Calculated properties

Be(OH)F in Cc by r2SCAN => formation energy -2.46 eV per atom
InSnSeCl in Pmn21 by optB86b-vdW => energy above competing phases 1 meV/atom
ScGa2Cl4F in P4/mmm by HSE06 => theoretical band gap 3.38 eV
KLiSe in P4/nmm by r2SCAN+rVV10 => density 2.89 g/cm³, energy above competing phases -59 meV/atom, cohesive energy 3.16 eV/atom